Calculated properties

DFT (LDA) predicts that Fe₃Co in Cmmm (uniaxial strain ε = -0.75% along [001]) has an electronic DOS in a window of about ±0.2 eV centered on the Fermi energy of 1.373 states/eV per atom, an average electron speed at the Fermi level of 2.708 10⁵ m/s, a spin polarisation in the vicinity of the Fermi level of -7.58 %, a largest on-site spin moment of 2.106 μ_B, a strain energy of 0.609 meV/atom and a uniaxial stress (tension positive) of -1.967 GPa.